Task: estimate the DFT-r2SCAN result for Ga_Si-Be_Si in 4H-SiC (space group P63mc) (4H polytype, -1 charge state, Si site with 4 C neighbors at 1.89–1.90 Å) (remark: such values missed their lab check; the ground state's spin is unsure).
Answer: defect-induced change in the 1s binding energy of one carbon atom 3.3 Å from the center of the defect (initial-state model, relative to the perfect crystal) -0.27 eV, initial-state contribution to the Si 2p XPS binding-energy shift from the pristine crystal, averaged over 2 atoms 3.4 Å from the defect centre -0.57 eV, defect-induced change in the 1s binding energy of one carbon atom 3.4 Å from the center of the defect (initial-state model, relative to the perfect crystal) 0.39 eV, initial-state Si 2p ΔBE referenced to the defect-free host (1 atom, distance to defect center 4.0 Å, algebraic minimum over 2 nonequivalent sites at that distance) -0.54 eV and initial-state ΔEB(Si 2p) w.r.t. perfect crystal (one atom at r = 4.0 Å from defect center, higher-valued of 2 site types at this r) -0.42 eV